Computed values

| Crystal | Space group | Case | Method | Result |
|---|---|---|---|---|
| Ca2ZrO4 | Pbam | (100) surface, 14.2 Å film | SevenNet-l3i5 (machine-learned potential) | surface energy 1.2 J/m2 |
| LaPbO2Cl | P21/m | - | r2SCAN | hole mass (harmonic mean over directions) 1.641 m_e |
| Ti5RhSb2 | I4/mcm | (101) surface plane, t_film = 11.5 Å | PBEsol | density of states within about 0.2 eV of the Fermi level 1.319 states/eV per atom |
| ordered Mg0.5Hg0.5S | Cm | (010) surface plane, t_film = 3.8 Å | HSE06 | calculated smallest direct gap 3.095 eV |